DFT results

r2SCAN predicts that Ce2Ir3Cu in R-3m, no. 166 has a nearest neighbours (Ir–Cu) of 2.57 Å and a nearest neighbours (Ce–Ir) of 2.99 Å.

r2SCAN predicts that CuCoHfS4 in Imma, no. 74 has a mean electron effective mass of 0.79 m_e.